Simulation summary

[DFT-HSE06] Zn2HgCd3Te6 (Cm), (100) in-plane biaxial strain of +1%: unit-cell edge length a = 19.60 angstrom, lattice constant b = 4.580 angstrom, cell parameter along the c axis = 9.170 angstrom, calculated density = 5.951 g/cm^3, mean distance to the closest neighbouring atom = 2.743 angstrom, minimum first-shell distance around Cd = 2.827 angstrom
[DFT-r2SCAN] Cu3Rh (I4/mmm): unit-cell edge length a = 3.683 angstrom, cell parameter along the c axis = 7.163 angstrom, calculated density = 10.03 g/cm^3, mean distance to the closest neighbouring atom = 2.569 angstrom
[DFT-r2SCAN] SnNiCu (P4/nmm): unit-cell edge length a = 3.849 angstrom, cell parameter along the c axis = 6.074 angstrom, calculated density = 8.894 g/cm^3, mean distance to the closest neighbouring atom = 2.558 angstrom
[DFT-r2SCAN] Zn2Ag4Si2Se3S5 (P1), ε_[100] = +3%, uniaxial: unit-cell edge length a = 6.698 angstrom, lattice constant b = 6.677 angstrom, cell parameter along the c axis = 7.974 angstrom, calculated density = 4.730 g/cm^3, mean distance to the closest neighbouring atom = 2.297 angstrom, minimum first-shell distance around Ag = 2.531 angstrom
[DFT-r2SCAN] Ga3InSb3As (Pmm2), ε_[100] = +1.5%, uniaxial: unit-cell edge length a = 4.393 angstrom, lattice constant b = 8.692 angstrom, cell parameter along the c axis = 6.063 angstrom, calculated density = 5.481 g/cm^3, mean distance to the closest neighbouring atom = 2.604 angstrom, minimum first-shell distance around As = 2.500 angstrom
[r²SCAN+D3(BJ)] Sc2CF2 (R-3m): unit-cell edge length a = 3.257 angstrom, cell parameter along the c axis = 21.16 angstrom, calculated density = 3.586 g/cm^3, mean distance to the closest neighbouring atom = 2.206 angstrom, average distance d_avg from Sc to the 6 nearest atoms = 2.228 angstrom
[DFT-HSE06] InGaAsP (P-4m2), +0.75% uniaxial strain along [001]: unit-cell edge length a = 4.074 angstrom, cell parameter along the c axis = 11.72 angstrom, calculated density = 4.960 g/cm^3, mean distance to the closest neighbouring atom = 2.481 angstrom, minimum first-shell distance around P = 2.418 angstrom, longest P–neighbour distance in the first coordination sphere = 2.549 angstrom
[DFT-r2SCAN] Sn3PbSi2 (Imm2), +2.4% biaxial strain in the (100) plane: unit-cell edge length a = 4.333 angstrom, lattice constant b = 4.537 angstrom, cell parameter along the c axis = 19.34 angstrom, calculated density = 5.410 g/cm^3, mean distance to the closest neighbouring atom = 2.697 angstrom, minimum first-shell distance around Pb = 2.737 angstrom
[r²SCAN+rVV10] CsHI2 (C2/c): unit-cell edge length a = 11.84 angstrom, lattice constant b = 6.147 angstrom, cell parameter along the c axis = 11.23 angstrom, calculated density = 3.579 g/cm^3, mean distance to the closest neighbouring atom = 2.276 angstrom, cell angle beta (conventional cell) = 118.3 deg
[DFT-r2SCAN] GaHg2CuSe4 (I-4): unit-cell edge length a = 5.928 angstrom, cell parameter along the c axis = 11.55 angstrom, calculated density = 6.956 g/cm^3, mean distance to the closest neighbouring atom = 2.478 angstrom, minimum first-shell distance around Ga = 2.434 angstrom, longest Ga–neighbour distance in the first coordination sphere = 2.434 angstrom
[DFT-HSE06] Ra3BaF8 (Pm-3m): unit-cell edge length a = 6.352 angstrom, calculated density = 6.267 g/cm^3, mean distance to the closest neighbouring atom = 2.726 angstrom, average distance d_avg from Ra to the 8 nearest atoms = 2.763 angstrom
[DFT-r2SCAN] Zn2Ni3CoSc6 (I4mm), (001) in-plane biaxial strain of +0.8%: unit-cell edge length a = 4.540 angstrom, cell parameter along the c axis = 19.26 angstrom, calculated density = 5.316 g/cm^3, mean distance to the closest neighbouring atom = 2.752 angstrom, minimum first-shell distance around Zn = 2.858 angstrom, longest Zn–neighbour distance in the first coordination sphere = 3.295 angstrom